Calculated properties

antiparallel bilayer of GaSe-type AlSe with its upper layer shifted 5/6 of the cell's long diagonal from AbbA AccA stacking, sites lettered from the bottom, anions in capitals, AbbA BaaB is at 1/3 / r2SCAN+rVV10 (remark: not checked against measurements) / relative energy with respect to AbbA BaaB stacking: 37.56 meV per unit cell / perpendicular distance between facing atomic planes of neighbouring layers: 3.702 Å
a bilayer of GaSe-type GaInTe2 (Te-Ga-In-Te from the bottom) on GaSe-type GaInTe2 (Te-In-Ga-Te from the bottom) with its upper layer shifted 5/6 of the cell's long diagonal from AbbA AccA stacking, sites lettered from the bottom, anions in capitals, AbbA BaaB is at 1/3 / r2SCAN+rVV10 (remark: not checked against measurements) / relative energy with respect to AbbA BaaB stacking: 59.16 meV per unit cell / perpendicular distance between facing atomic planes of neighbouring layers: 3.981 Å